NaLiCdTiO4 in I-4; DFT (r2SCAN); E_f -2.3 eV/atom
LaRhBN in P4/nmm; MACE-MPA-0 (machine-learned potential); E_f -1.2 eV/atom
WB2 in Pmmn; DFT (PBEsol); E_f -0.4 eV/atom
D022 TaNi3 in I4/mmm; SCAN; E_f -0.3 eV/atom
intermetallic IrAl2 in P-62m; LAK; E_f -0.9 eV/atom
intermetallic MgScCu2 in Fm-3m; rSCAN; E_f -0.2 eV/atom
intermetallic YMgAl in Imma; hybrid DFT (HSE06); E_f -0.3 eV/atom
Sr7MgSi4 (strontium magnesium silicide) in P-43m; hybrid DFT (HSE06) (remark: doubtful: it includes the strain energy of another functional's geometry); E_f -0.3 eV/atom
Zn2GeO4 in Cmc2_1; DFT (LDA) (remark: doubtful: it includes the strain energy of another functional's geometry); E_f -1.8 eV/atom
Zn3Hg2Te5 in R3m; DFT (LDA); E_f -0.3 eV/atom
intermetallic SrCdZn2Sn in Imm2; N12; E_f -0.2 eV/atom
MoNb5N6 (molybdenum niobium nitride) in P-6m2; MACE-MPA-0 (machine-learned potential); E_f -0.9 eV/atom
intermetallic V3Rh2Pt in P4/mmm; r²SCAN+SOC; E_f -0.5 eV/atom
intermetallic MgYCuGa in F-43m; DFT (r2SCAN); E_f -0.4 eV/atom
W2P3 (tungsten phosphide) in P-6m2; LAK; E_f -0.3 eV/atom
wolframite-type GaTaO4; r²SCAN+D3(BJ) (remark: doubtful: it includes the strain energy of another functional's geometry); E_f -2.7 eV/atom
RbLi2BiCl6 in R-3; r²SCAN+D4 (remark: doubtful: it includes the strain energy of another functional's geometry); E_f -1.8 eV/atom
NbNi4Ga in C2/m; DFT (r2SCAN); E_f -0.2 eV/atom
CsSr2SbO in P4/mmm; MACE-MPA-0 (machine-learned potential); E_f -1.4 eV/atom
Cd5S4Te in I-4; DFT (r2SCAN); E_f -0.8 eV/atom
Sc2GeSe4 in Fd-3m; DFT (LDA); E_f -1.2 eV/atom
Zr2MoWGe4Si4 in C222; vdW-DF (remark: doubtful: it includes the strain energy of another functional's geometry); E_f -0.1 eV/atom
MgPbSn4S6 (magnesium lead tin sulfide) in P2/m; AM05 (remark: doubtful: it includes the strain energy of another functional's geometry); E_f -0.5 eV/atom
intermetallic HfTiZnGa in I-4m2; MS1; E_f -0.4 eV/atom